We ran r2SCAN meta-GGA on a Zn atom (bonded to 4 O; 2.84 Å from the defect) at interstitial H (charge -1; as H on metal; nearest metals Zn at 1.7 Å, In at 1.8 Å, Zn at 2.7 Å, Zn at 2.8 Å and Zn at 3.0 Å) in amorphous InGaZnO_x (In/Ga/Zn molar ratio 2/1/3) (remark: not checked against measurements; a learned potential made the glass; usually not the lowest form at this charge; includes a lasting rearrangement of the glass; without the cell's charged background, about 0.2 eV higher per unit of positive charge; with the core hole its sign may differ) and found that its Zn 1s binding energy shift without final-state effects, relative to the Zn average in the defect-free film is -0.05 eV and its defect-induced initial-state shift in the Zn 1s binding energy of the same atom is 0.01 eV. When a Zn atom (bonded to 4 O; 2.65 Å from the defect) at interstitial H (charge -1; as a hydroxyl; nearest metals Zn at 2.3 Å, Zn at 2.4 Å, Zn at 2.7 Å, In at 2.7 Å and In at 3.0 Å) in amorphous In-Zn oxide (In:Zn = 2:1) is calculated with r2SCAN meta-GGA (remark: not checked against measurements; a learned potential made the glass; it may ionize in a larger cell; metals trap two of the electrons, and in HSE06 such forms are almost never as stable as charge +1; without the cell's charged background, about 0.2 eV higher per unit of positive charge; with the core hole its sign may differ), the Zn 1s binding energy shift without final-state effects, relative to the Zn average in the defect-free film is 0.69 eV and the defect-induced initial-state shift in the Zn 1s binding energy of the same atom is 0.28 eV. We ran r2SCAN meta-GGA on a Zn atom (bonded to 4 O; 2.25 Å from the defect) at an O vacancy (charge +2; the missing O was bonded to 4 Zn; nearest metals Zn at 2.2 Å, Zn at 2.4 Å, Zn at 2.5 Å, Zn at 2.8 Å and Zn at 3.5 Å) in a-InZnO (In:Zn = 1:3) (remark: not checked against measurements; a learned potential made the glass; without the cell's charged background, about 0.2 eV higher per unit of positive charge; with the core hole its sign may differ) and found that its Zn 1s binding energy shift without final-state effects, relative to the Zn average in the defect-free film is 0.58 eV and its defect-induced initial-state shift in the Zn 1s binding energy of the same atom is 0.74 eV. We ran r2SCAN meta-GGA on a Zn atom (bonded to 3 O; to 4 O without the defect; 2.44 Å from the defect) at an O vacancy (charge +2; the missing O was bonded to 4 Zn; nearest metals Zn at 1.8 Å, Zn at 2.1 Å, Zn at 2.4 Å, Zn at 2.5 Å and Ga at 3.0 Å) in amorphous Ga-Zn oxide (Ga:Zn = 1:1) (remark: not checked against measurements; a learned potential made the glass; without the cell's charged background, about 0.2 eV higher per unit of positive charge; with the core hole its sign may differ) and found that its Zn 1s binding energy shift without final-state effects, relative to the Zn average in the defect-free film is 0.43 eV and its defect-induced initial-state shift in the Zn 1s binding energy of the same atom is 0.26 eV.